{"formula": "CmScRh2", "sg": "P4/mmm, tetragonal", "xc": "r2SCAN meta-GGA", "bulk modulus B0 [GPa]": 129}
{"formula": "Nb5AlSn2 intermetallic", "sg": "I4/mcm, tetragonal", "xc": "r2SCAN+rVV10", "ρ_calc [g/cm³]": 8.24, "E_hull (compound itself excluded from the hull) [meV per atom]": -29, "cohesive energy of the solid [eV per atom]": 5.84, "electronic DOS g(EF) [per eV per atom]": 0.56}
{"formula": "CrF2", "sg": "P42/mnm", "xc": "r2SCAN meta-GGA", "E_f [eV per atom]": -2.66, "measured": "CrF2 (P21/c): formation enthalpy -778.2 kJ/mol (298.15 K)"}
{"formula": "Cu2S (cuprous sulfide)", "sg": "Pn-3m, cubic", "case": "(110) surface plane", "xc": "r2SCAN+rVV10", "remark": "may be polar", "surface energy γ [J/m²]": 0.74}
{"formula": "Cu9Cd3SnAs3S13", "sg": "R3", "xc": "r2SCAN meta-GGA", "calculated bandgap energy [eV]": 1.29}
{"formula": "CoGe", "sg": "Pnma", "xc": "r2SCAN meta-GGA", "E_f [eV per atom]": -0.10}
{"formula": "Ba2Hf2Si3O12", "sg": "P2_12_12_1, orthorhombic", "xc": "r2SCAN meta-GGA", "magnetic moment per atom [Bohr magnetons per atom]": 0.00}
{"formula": "TiNb2", "sg": "P-3m1", "xc": "r2SCAN meta-GGA", "r2SCAN resistivity of a square wire of width 8 nm at room temperature [uOhm cm]": 43.9}